Within HSE06, Sc on Al's site next to a vacancy of N in wurtzite AlN (P63mc) (in its lowest form at each charge) (remark: not checked against measurements) is found to have a lowest eigenvalue of the elastic dipole tensor in charge state 0 (positive for lattice expansion) of 0.8 eV, an intermediate eigenvalue of the elastic dipole tensor in charge state 0 (positive for lattice expansion) of 6.6 eV and a largest principal value of the elastic dipole tensor in charge state 0 (positive for lattice expansion) of 11.9 eV.
Within r2SCAN, the In$_\text{Ga}$-Vac$_\text{N}$ associate in GaN (most stable configuration of each charge state) (remark: not checked against measurements) is found to have a minimum principal component of the elastic dipole tensor, charge state +1, Fermi level at the valence band maximum (positive for expansion) of 3.1 eV, an intermediate principal component of the defect elastic dipole in charge state +1, Fermi energy at the valence-band maximum, positive for a defect that expands the host of 6.7 eV and a P$_{max}$(q = +1, E$_{F}$ = E$_{VBM}$), largest eigenvalue of the elastic dipole tensor (positive = expansion) of 7.9 eV.